Al2Ta (Pnma) by OFR2 (remark: doubtful: it includes the strain energy of another functional's geometry) => energy relative to the P6422 phase -228.8 meV atom⁻¹